First-principles data

GGA-PBE gives Ca2FeSbO6 (P21/m) (at 1.5 GPa) (remark: not the ground state) a DOS near EF (about ±0.4 eV) of 0.197 states/eV per atom, a spin polarisation of the electronic states near the Fermi level of -48.52 % and a maximum site-projected spin moment of 3.738 μB.
HSE gives a sheet of PbFI (under an in-plane biaxial strain of -0.75%) an electron affinity χ of 3.94 eV.